Calculated properties

DFT-r2SCAN predicts that the Ca-Au compound Ca5Au4 (P2_1/c) has a states at the Fermi level of 0.50 per eV per atom.

DFT-r2SCAN gives calcium nickel germanide (Ca3Ni2Ge4) (C2/m) a states at the Fermi level of 0.39 per eV per atom.